Calculated properties

According to DFT (r2SCAN), tetragonal VGeO4 (I-4, no. 82) (-2% uniaxial strain along [001]) has a highest spin moment of any atom of 0.797 μB, an E(ε) − E(0) of 0.922 meV/atom and a uniaxial normal stress (compression negative) of -0.804 GPa.